First-principles data

Formula & Space group & Functional & Incompressibility [GPa] \\
\hline
BaMg₄Si₂ & P4₂/mnm & r2SCAN & 48 \\
Ca₇CdO₃₂Zr₁₂ & Cm & r2SCAN & 123 \\
AlCaF₆Li (LiCAF) & - & r²SCAN+rVV10 & 78 \\
OsPS & P21/c & r²SCAN+rVV10 & 212 \\
AgAlCr₄Te₈ & F4̄3m & r2SCAN & 56 \\
As₄Er₅Se & Immm & r²SCAN+rVV10 & 90 \\
Zr4MnCu & P4/mcc & r2SCAN & 99 \\
TlNd3Te2 & C2/m & r2SCAN & 54 \\